Simulation summary

Q: What does PBEsol on HSE06 geometries give for a Bi atom occupying a Hf lattice site (BiHf) in zircon-type HfSiO4 (charge 0, spin 1/2, about D2d symmetry, nucleus: Bi with 8 O at 2.21 to 2.35 Å, part of the defect and with the most spin)?
A: The local spin population from Voronoi analysis is 0.231 electrons.